Simulation summary

Al1 Ni1 S4 Sc1 in P2/m; r²SCAN+rVV10; volume per atom 20 Å³ per atom
Ti4NbAl in P3m1; r²SCAN; enthalpy of formation -0.1 eV/atom
Cs3Li2Al3TiF18 in R3m; r²SCAN; magnetic moment 0.0 μB/atom
Ga2 La1 O6 Y1 in I4₁; r²SCAN; computed smallest direct band-gap energy Eg,dir 3.93 eV
Ti5Co2Pd13 in C2/m; r²SCAN; max. atomic moment 1.65 μB; saturation magnetisation μ_0M_s 0.05 T; abs((N_↑ − N_↓)/(N_↑ + N_↓)) at EF 76 %; energy by which FM order is favored over the best competing order 15 meV per magnetic atom
SnGeSiS6 in P-1; r²SCAN+rVV10; density 3.29 g/cc; energy above the lowest-energy combination of other phases 4 meV per atom; crystal binding energy relative to isolated atoms 3.98 eV/atom
Nb2 O5 Sn1 in Pc; r²SCAN+rVV10; volume per atom 14 Å³ per atom
Br2 Te1 Zr2 in P6₃/mmc; r²SCAN+D4; magnetic moment 0.0 μB/atom
Mn6CoGe in Amm2; r²SCAN; magnetic moment 1.1 μB/atom
Ge1 O4 Tc1 in Pmn2₁; HSE06; enthalpy of formation -1.6 eV/atom
Pt1 S2 Zn1 in P4₂/mmc; r²SCAN; volume per atom 19 Å³ per atom
Ca1 Fe1 Nb1 O6 Sr1 in Cc, (111) surface; r²SCAN; specific surface energy 1.2 J m-2
CuCo3O4 in C2; r²SCAN+U; enthalpy of formation -1.1 eV/atom
Se3 Zr1 in P2₁/m; r²SCAN+rVV10; elastic shear modulus 23 GPa; modulus of elasticity 56 GPa
Ti2PN in Pnma; r²SCAN+rVV10; magnetic moment 0.0 μB/atom
Ba2NiGe2P5 in C2/m; r²SCAN; enthalpy of formation -0.6 eV/atom